Calculated properties

| Formula | System | Functional | Remark | Result |
|---|---|---|---|---|
| HI* → H* + I* on Si-terminated Mo5Si3(110) | - | r2SCAN+rVV10//rev-vdW-DF2 | the same calculation in rev-vdW-DF2 missed its lab check | activation barrier relative to the adsorbed reactant 0.10 eV; ETS relative to the gas-phase reactant -0.47 eV |
| reaction Hf(MeCp)(NH3)* → Hf(NH3)* + (MeCp)* on Hf/N-terminated HfN(100) | - | r2SCAN+rVV10//rev-vdW-DF2 | the same calculation in rev-vdW-DF2 missed its lab check; the saddle has no imaginary mode on a rigid slab; DFT didn't follow the whole path | activation barrier relative to the adsorbed reactant 1.08 eV |
| reaction MoH2Cp2* → MoH2(cyclo[CCHCHCHCH])(Cp)* + H* on Mo(321) precovered with 10.8 H per nm² | periodic surface cell of 1.67 square nanometres | RPBE//rev-vdW-DF2 | an adsorbate's ring lies on the surface, and has nearly left its metal | activation barrier relative to the adsorbed reactant 0.53 eV |
| dissociation step *CH3C(O)2CHC(CH3)O → *CH3C(CH)O + *CH3C(O)O on the (111) facet of Pt | - | optB88-vdW//rev-vdW-DF2 | the same calculation in rev-vdW-DF2 missed its lab check | activation barrier relative to the adsorbed reactant 0.12 eV |
| the reaction HCHO* → CH2* + O* on Ru(0001) precovered with 5.9 CH3 per nm² | 1.02 nm² cell | rev-vdW-DF2 | this method missed its lab check on clean surfaces' barriers | activation barrier relative to the adsorbed reactant 0.86 eV; reverse Ea relative to isolated adsorbed products 1.78 eV; ΔEa,app (covered − clean), with gas-phase reference states 0.27 eV |
| reaction SiH3CH3* → CH3* + SiH3* on the Co/Si termination of CoSi(100) precovered by Cp at 1.9 per nm² | periodic surface cell of 1.56 square nanometres | rev-vdW-DF2 | this method missed its lab check on clean surfaces' barriers; it may split as it lands | activation barrier relative to the adsorbed reactant 1.06 eV |
| the reaction AlCl3* → AlCl2* + Cl* on Al/Ru-terminated RuAl(110) | - | rev-vdW-DF2 | this method missed its lab check; it probably has a faster way to split | activation barrier relative to the adsorbed reactant 0.11 eV; ETS relative to the gas-phase reactant -2.19 eV |
| reaction HCOOH* → COOH* + H* on Rh(111) precovered with 1.3 hfac per nm² | 1.57 nm² cell, hfac: hexafluoroacetylacetonate | RPBE//rev-vdW-DF2 | - | activation barrier relative to the adsorbed reactant 0.56 eV; reverse Ea relative to isolated adsorbed products 1.01 eV |
| reaction Me-amd* → CH3NC(CH3)NCH2* + H* on Al-terminated NiAl(100) | Me-amd: N,N'-dimethylacetamidinate | optB88-vdW//rev-vdW-DF2 | the same calculation in rev-vdW-DF2 missed its lab check | activation barrier relative to the adsorbed reactant 0.74 eV |
| reaction Co(Me-amd)2* → Co(Me-amd)* + Me-amd* on Si-terminated CoSi2(111) precovered with 8.1 Cl per nm² | 1.49 nm² cell, Me-amd: N,N'-dimethylacetamidinate | RPBE//rev-vdW-DF2 | the surface itself rearranges; includes a transfer of charge that depends on the cell, and is probably overstated; the layer rearranges into a higher form than its reference, and a lower one may exist; only an estimate, as no saddle converged | activation barrier relative to the adsorbed reactant 4.64 eV |
| the reaction Ir(CH2CHCH2)3* → Ir(CH2CHCH2)2(CH2CCH2)* + H* on Ir(111) precovered with 7.4 O per nm² | 1.61 nm² cell | optB88-vdW//rev-vdW-DF2 | the same calculation in rev-vdW-DF2 missed its lab check on clean surfaces' barriers; the barrier may be far too high, as the path may not begin at the reactant's lowest pose | activation barrier relative to the adsorbed reactant 0.89 eV |
| surface reaction MoOCl4(a) → MoOCl3(a) + Cl(a) on the Si termination of tetragonal MoSi2(112) in the presence of 6.5 preadsorbed Cl atoms per nm² | periodic surface cell of 1.24 square nanometres | RPBE//rev-vdW-DF2 | the surface itself rearranges; the layer rearranges into a higher form than its reference, and a lower one may exist; an adsorbed state may be short-lived; the saddle has no imaginary mode on a rigid slab; may include a further rebuilding of the surface; the reactant is unbound in this method, so this means little | activation barrier relative to the adsorbed reactant 2.28 eV |
| reaction AlCl3* → AlCl2* + Cl* on Al/Co-terminated CoAl(110) precovered with 6.6 Cl per nm² | periodic surface cell of 0.91 square nanometres | RPBE//rev-vdW-DF2 | the layer rearranges into a higher form than its reference, and a lower one may exist; an adsorbed state may be short-lived; the saddle has no imaginary mode on a rigid slab; the reactant is unbound in this method, so this means little | activation barrier relative to the adsorbed reactant 0.75 eV |
| reaction AlH3(N(CH3)3)* → AlH3* + N(CH3)3* on Al-terminated Al3Ta(110) precovered with 17.9 Ta per nm² | periodic surface cell of 1.4 square nanometres | r2SCAN+rVV10//rev-vdW-DF2 | the same calculation in rev-vdW-DF2 missed its lab check on clean surfaces' barriers; a bond is so stretched that an adsorbate may be little more than its pieces; an adsorbed state may be short-lived; it may split as it lands; further bonds break past the saddle | activation barrier relative to the adsorbed reactant 0.89 eV |
| the reaction C2H6* → C2H5* + H* on Si/Ti-terminated C54-TiSi2(131) (axes a < b < c) | - | RPBE//rev-vdW-DF2 | the barrier may be too low, as DFT didn't follow the whole path | activation barrier relative to the adsorbed reactant 1.10 eV; ETS relative to the gas-phase reactant 1.05 eV |
| reaction Zr(CH3O)(MeCp)(CH3)* → Zr(MeCp)(CH3)* + CH3O* on Al-terminated D023-ZrAl3(110) | - | r2SCAN+rVV10//rev-vdW-DF2 | the same calculation in rev-vdW-DF2 missed its lab check | activation barrier relative to the adsorbed reactant 0.87 eV |
| elementary step CH3CC* → CH2CC* + H* at the Si/Ti-terminated (0001) surface of Ti5Si3 | - | optB88-vdW//rev-vdW-DF2 | the same calculation in rev-vdW-DF2 missed its lab check; the program warned about an electronic state | activation barrier relative to the adsorbed reactant 1.48 eV |
| reaction Al(Me-amd)I* → AlI* + Me-amd* on Al/Cu-terminated η2-CuAl(001) (axes b < c < a) | Me-amd: N,N'-dimethylacetamidinate | r2SCAN+rVV10//rev-vdW-DF2 | the same calculation in rev-vdW-DF2 missed its lab check; the saddle has no imaginary mode on a rigid slab | activation barrier relative to the adsorbed reactant 1.09 eV |
| bond scission step c-[C(CH3)CH(SiI2)CHCHCH]* → c-[C(CH3)CH(SiI)CHCHCH]* + I* on the Sc/Si termination of ScSi(010) (lattice constants c < a < b) | - | optB88-vdW//rev-vdW-DF2 | the same calculation in rev-vdW-DF2 missed its lab check | activation barrier relative to the adsorbed reactant 0.13 eV |
| reaction Si3H8* → SiH3SiHSiH3* + H* on Si-terminated PtSi(011) (axes b < a < c) precovered with 3.8 CH3 per nm² | periodic surface cell of 1.58 square nanometres | optB88-vdW//rev-vdW-DF2 | the same calculation in rev-vdW-DF2 missed its lab check on clean surfaces' barriers | activation barrier relative to the adsorbed reactant 0.27 eV; reverse Ea relative to isolated adsorbed products 1.53 eV; ETS relative to the gas-phase reactant -0.41 eV; ΔEa,app (covered − clean), with gas-phase reference states -0.03 eV |
| the reaction Al(iPr-amd)I* → Al(iPr-amd)* + I* on Al/Cu-terminated θ-CuAl2(101) | iPr-amd: N,N'-diisopropylacetamidinate | RPBE//rev-vdW-DF2 | the top lies below the separated reactants or products | activation barrier relative to the adsorbed reactant -0.33 eV |
| reaction CoO(EtCp)* → Co(EtCp)* + O* on Co(0001) | - | r2SCAN+rVV10//rev-vdW-DF2 | the same calculation in rev-vdW-DF2 missed its lab check; its magnetic state may differ from rev-vdW-DF2's | activation barrier relative to the adsorbed reactant 0.62 eV |
| the reaction Al(C2H5)3* → Al(C2H5)2* + C2H5* on Al/Sc-terminated Al3Sc(111) precovered with 2.5 Me-amd per nm² | 2.03 nm² cell, Me-amd: N,N'-dimethylacetamidinate | optB88-vdW//rev-vdW-DF2 | the same calculation in rev-vdW-DF2 missed its lab check on clean surfaces' barriers; the layer rearranges into a higher form than its reference, and a lower one may exist | activation barrier relative to the adsorbed reactant 0.92 eV; ETS relative to the gas-phase reactant -0.18 eV |
| CH3C(CH3)N(ads) → CH3C(CH2)N(ads) + H(ads) on NiSi(010) (Ni/Si termination, b < a < c) | - | r2SCAN+rVV10//rev-vdW-DF2 | the same calculation in rev-vdW-DF2 missed its lab check | activation barrier relative to the adsorbed reactant 0.79 eV |
| reaction Ni(CH2CHCH2)(Cp)* → Ni(CH2CHCH)(Cp)* + H* on Si-terminated NiSi2(111) precovered with 5.2 H per nm² | periodic surface cell of 1.15 square nanometres | optB88-vdW//rev-vdW-DF2 | the same calculation in rev-vdW-DF2 missed its lab check on clean surfaces' barriers | activation barrier relative to the adsorbed reactant 1.22 eV; ETS relative to the gas-phase reactant -0.45 eV |
| SiClI2* → SiClI* + I* on Si-terminated HfSi(210) (b < c < a) | - | optB88-vdW//rev-vdW-DF2 | the same calculation in rev-vdW-DF2 missed its lab check | activation barrier relative to the adsorbed reactant 0.05 eV |
| MoO2Cl2(ads) → MoOCl2(ads) + O(ads) on Si-terminated Mo3Si(110), N(CH3)2-precovered at 3.7 nm⁻² | periodic surface cell of 1.35 square nanometres | rev-vdW-DF2 | this method missed its lab check on clean surfaces' barriers; the layer rearranges into a higher form than its reference, and a lower one may exist; the search may have missed a lower arrangement of the layer | activation barrier relative to the adsorbed reactant 0.60 eV; ETS relative to the gas-phase reactant -1.93 eV; ΔEa,app (covered − clean), with gas-phase reference states 0.32 eV |